Q: What does r2SCAN on HSE06 geometries give for the complex formed by an yttrium dopant on an aluminum site and a vacancy on the nitrogen sublattice (Y<sub>Al</sub>–V<sub>N</sub>) in wurtzite AlN (charge -1, spin 1, about Cs symmetry, nucleus: Al with 3 N at 1.90 to 1.95 Å, 2.91 Å from the atom with the most spin, mean of 2 alike) (remark: the ground state is unsure; the isotropic part lacks core polarization)?
A: The ²⁷Al isotropic hyperfine coupling constant is 152 MHz and the ²⁷Al anisotropic hyperfine constant b (A∥ = a + 2b) is 9.23 MHz.